crystal  symmetry  system  theory  remark  mean change in bond length on relaxing from the ideal cut [%]  largest distance between nuclei across the wire [Å]
iridium  Fm-3m  free-standing wire, 0.57 nm across and running along [111],, 12 atoms per unit cell  r2SCAN meta-GGA  magnetic here, unlike the bulk, perhaps spuriously  -3.0  4.2
rhodium aluminide  Pm-3m  free-standing wire, 0.96 nm across and running along [111],, Al14Rh14 per period, 28 atoms in total  r2SCAN meta-GGA  -  -1.3  8.5
iridium monosilicide  Pnma  free-standing wire, 0.59 nm across and running along [001],, Ir6Si6 per period, 12 atoms in total  r2SCAN meta-GGA  partly reconstructed from the ideal cut; magnetic here, unlike the bulk, perhaps spuriously  0.5  4.9
tantalum  Im-3m  free-standing wire, 0.79 nm across and running along [100],, 9 atoms per unit cell  r2SCAN meta-GGA  magnetic here, unlike the bulk, perhaps spuriously  -3.3  6.1
nickel disilicide  Fm-3m  free-standing wire, 0.63 nm across and running along [110],, Ni3Si6 per period, 9 atoms in total  r2SCAN meta-GGA  -  -2.6  4.5
cobalt  Fm-3m  free-standing wire, 0.73 nm across and running along [100],, 14 atoms per unit cell  DFT (PBEsol)  -  -2.5  6.0
aluminum  Fm-3m  free-standing wire, 1.47 nm across and running along [110],, 30 atoms per unit cell  r2SCAN meta-GGA  -  -0.3  13.8
Os  P63/mmc  free-standing 0.46 nm diameter [0001] nanowire, 5 atoms per repeat  r2SCAN meta-GGA  the relaxation wasn't fully converged; magnetic here, unlike the bulk, perhaps spuriously  -7.3  2.6
platinum silicide  Pnma  free-standing wire, 1.03 nm across and running along [010],, Pt10Si10 per period, 20 atoms in total  r2SCAN meta-GGA  -  -1.4  9.2
niobium  Im-3m  free-standing wire, 1.32 nm across and running along [100],, 25 atoms per unit cell  r2SCAN meta-GGA  magnetic here, unlike the bulk, perhaps spuriously  -1.9  12.6
ruthenium aluminide  Pm-3m  free-standing wire, 0.98 nm across and running along [110],, Al12Ru12 per period, 24 atoms in total  r2SCAN meta-GGA  magnetic here, unlike the bulk, perhaps spuriously  -1.8  8.6
nickel monosilicide  Pnma  free-standing wire, 0.8 nm across and running along [010],, Ni7Si7 per period, 14 atoms in total  r2SCAN meta-GGA  partly reconstructed from the ideal cut; magnetic here, unlike the bulk, perhaps spuriously  0.4  7.0
tungsten  Im-3m  free-standing wire, 1.28 nm across and running along [110],, 36 atoms per unit cell  r2SCAN meta-GGA  magnetic here, unlike the bulk, perhaps spuriously  -1.8  11.5
gold  Fm-3m  free-standing wire, 0.73 nm across and running along [110],, 7 atoms per unit cell  r2SCAN meta-GGA  -  -1.9  5.7
IrAl  Pm-3m  free-standing 1.56 nm diameter [111] nanowire, 74 atoms per repeat, as Al37Ir37  r2SCAN meta-GGA  -  -0.7  14.4
NbSi2  P6222  free-standing 0.48 nm diameter [2-1-10] nanowire, 6 atoms per repeat, as Nb2Si4  r2SCAN meta-GGA  partly reconstructed from the ideal cut  -2.5  3.2
molybdenum phosphide  P-6m2  free-standing wire, 0.48 nm across and running along [0001],, Mo2P2 per period, 4 atoms in total  r2SCAN meta-GGA  partly reconstructed from the ideal cut  2.5  3.3
tungsten disilicide  I4/mmm  free-standing wire, 0.82 nm across and running along [110],, W6Si12 per period, 18 atoms in total  r2SCAN meta-GGA  partly reconstructed from the ideal cut  -1.6  7.9
niobium arsenide  I4_1md  free-standing wire, 0.81 nm across and running along [100],, Nb5As5 per period, 10 atoms in total  r2SCAN meta-GGA  -  0.6  7.8
rhodium silicide  P2_13  free-standing wire, 0.86 nm across and running along [110],, Rh15Si15 per period, 30 atoms in total  r2SCAN meta-GGA  magnetic here, unlike the bulk, perhaps spuriously  -1.9  7.7
tungsten carbide  P-6m2  free-standing wire, 0.97 nm across and running along [10-10],, W18C18 per period, 36 atoms in total  r2SCAN meta-GGA  -  -2.8  8.9
ruthenium  P6_3/mmc  free-standing wire, 0.47 nm across and running along [10-10],, 6 atoms per unit cell  r2SCAN meta-GGA  magnetic here, unlike the bulk, perhaps spuriously  -5.2  3.1
niobium phosphide  I4_1md  free-standing wire, 0.93 nm across and running along [110],, Nb10P10 per period, 20 atoms in total  r2SCAN meta-GGA  partly reconstructed from the ideal cut; magnetic here, unlike the bulk, perhaps spuriously  0.0  7.6
cobalt aluminide  Pm-3m  free-standing wire, 0.66 nm across and running along [110],, Al6Co6 per period, 12 atoms in total  DFT (PBEsol)  -  -1.9  5.6
copper  Fm-3m  free-standing wire, 0.85 nm across and running along [111],, 31 atoms per unit cell  r2SCAN meta-GGA  -  -1.6  7.4